DFT results

crystal	space group	observed	functional	ΔE_f [eV per atom]
tetragonal Mg₂Ga₅	No. 139	formation enthalpy -69.3 kJ/mol (referred to solid Mg and solid Ga)	r2SCAN	-0.1
monoclinic Na₂Cu(SO₄)₂·2H₂O	No. 14	-	r2SCAN+U	-1.5